Computed values

| Crystal | Space group | System | Method | Remark | Result |
|---|---|---|---|---|---|
| gaseous WO2Et2 | - | name: diethyldioxotungsten | ωB97M-V without VV10//ωB97X-D3(BJ) | not checked against measurements | α_iso (static, electronic) 14.2 Å³ |
| gaseous dicobalt hexacarbonyl tert-butylacetylene (CCTBA) | - | C atom (bonded to 2 C and 2 Co), isolated molecule | PBEsol ΔSCF on r2SCAN+rVV10 geometries | - | C 1s binding energy (referenced to the vacuum level, calibrated to one measured line) 290.56 eV; ΔE_B(C 1s) relative to C bound to 4 H in CH4(g) -0.28 eV |
| tetragonal Sc2RuIn | P4/mmm | - | PBEsol + Boltzmann transport | the same calculation in r2SCAN missed its lab check | a-axis phonon-limited resistivity at 373 K 22.0 μΩ-cm; ρ_ph along the c axis at 373 K 12.4 μΩ-cm; phonon-limited electrical resistivity at 373 K, averaged over directions 17.5 μΩ-cm |
| breakup of the free ReO3(OH)⁻ ion into separated ReO3 and OH⁻ fragments | - | - | ωB97M-V//ωB97X-D3(BJ) | not checked against measurements | dissociation energy (T = 0 K) 4.51 eV |
| the transition state for diffusion of N into the Rh(111) surface | - | 1.8 N atoms/nm², between its most stable site up to 2.15 Å deep and that 2.15 to 4.3 Å deep | rev-vdW-DF2 | - | lower of the two N vibrational frequencies perpendicular to the path (host atoms fixed) 758 cm-1; higher of the two N vibrational frequencies perpendicular to the path (host atoms fixed) 764 cm-1 |
| Cu | Fm-3m | free-standing 1.68 nm diameter [100] nanowire, 69 atoms per repeat, 300 K, current along the wire | PBEsol on rescaled r2SCAN geometries | not checked against measurements; the k-mesh may miscount a channel | ballistic conductance for a Fermi level shift of -0.2 eV 26.9 G₀; ballistic conductance for a Fermi level shift of -0.1 eV 26.6 G₀; ballistic conductance for a Fermi level shift of +0.1 eV 27.6 G₀; ballistic conductance for a Fermi level shift of +0.2 eV 28.4 G₀ |
| SrAu3Ge | P4/nmm | r2SCAN structure | LAK + Boltzmann transport with a constant mean free path | the same calculation in r2SCAN missed its lab check | Hall carrier density at 295 K from the absolute value of the average Hall coefficient 2.03 ×10²² cm⁻³; Hall mobility μ_H at 295 K per nanometer of mean free path 2.09 cm²/Vs |
| cubic NiSi2 | Fm-3m | freestanding (110) thin film (t = 0.76 nm), 4 atomic layers, 300 K, current along [1-10], by projection on atomic spheres | r2SCAN | - | G_layer/G_total (ballistic, layer 1 from the top, Ni/Si) 29.3 %; G_layer/G_total (ballistic, layer 2 from the top, Ni/Si) 20.7 % |
| aqueous H⁺ dissociation ([ZnF2(H2O)4] = [ZnF2(OH)(H2O)]⁻ + 2 H2O + H⁺) | - | - | PBE0-D3(BJ)/SMD//B3LYP-D4 with no outer waters and a literature proton hydration energy | the same calculation in ωB97M-V/SMD missed its lab check; the method's mean absolute error on like measurements is 4.1 log units | −log K_a at 25 °C 7.5 |
| cubic NiAl | Pm-3m | argon trapped by the nickel vacancy | PBEsol on rescaled r2SCAN geometries | not checked against measurements; the small cell strains the interstitial, raising its energy | common logarithm of the vacancy content per matrix atom that puts half of the Ar in Ar–vacancy complexes at 100 °C -57.1; common logarithm of the vacancy content per matrix atom that puts half of the Ar in Ar–vacancy complexes at 400 °C -31.5; common logarithm of the vacancy content per matrix atom that puts half of the Ar in Ar–vacancy complexes at 800 °C -19.7 |
| gas-phase reaction PH2(NEt2) → PH2 + NEt2 | - | - | PBE0-D3(BJ) | not checked against measurements | reaction enthalpy for bond cleavage at 298 K 259.1 kJ mol⁻¹; ΔS_rxn at 298 K and 1 bar 173 J/(mol K) |
| (111) face of platinum with one copper atom incorporated substitutionally in its first atomic layer | - | - | rev-vdW-DF2 | - | height of Cu relative to the top atomic plane of the clean surface -0.03 Å; Cu off-centering distance 0.03 Å; shortest Cu–Pt distance 2.75 Å; atoms-in-molecules (AIM) charge of copper 0.38 e; maximum host-atom displacement 0.04 Å |
| scandium-doped monoclinic ZrO2, S.G. P21/c, 6.25% cation-site doping, O-site vacancies 1.56% compensating and 1.56% uncompensated | - | stress-free, one quasi-random Zr30Sc2O62 cell | HSE06 | not checked against measurements | pseudocubic short-axis length 5.153 Å; middle pseudocubic lattice parameter 5.188 Å; largest pseudocubic lattice parameter 5.316 Å |
| gas-phase reaction Li(iPrCp) → Li + iPrCp | - | - | ωB97M(2)//PBE0-D3(BJ) | not checked against measurements | reaction enthalpy for bond cleavage at 298 K 346.5 kJ mol⁻¹ |
| yttrium-doped wurtzite GaN (16.7% of cation sites) | - | (0001) film at -1% biaxial strain, one quasi-random Ga40Y8N48 cell, single domain | LDA | not checked against measurements | piezoelectric coefficient e33 1.18 C m⁻²; piezoelectric coefficient e31 -0.67 C m⁻²; piezoelectric coefficient e15 -0.44 C m⁻²; piezoelectric modulus e31,f of a laterally clamped film -1.15 C m⁻² |
| (Al_Hf, V_O) defect pair at the 180° domain wall parallel to (110) in the polar orthorhombic Pca2₁ phase of Hf0.5Zr0.5O2 | - | with the tetragonal pattern reversed and the polar layers in register, cations ordered in planes that alternate along c, charge +1, defect at (0, 0, 0) and (0.25, -0.25, -0.25) of the non-polar parent's cell, 3-fold O site, one defect per 74 Å² of wall, wall moving with oxygen crossing the cation plane | r2SCAN+rVV10 | not checked against measurements; depends on the cell's width | energy barrier for moving the defect-free domain wall over the same wall area 0.245 eV |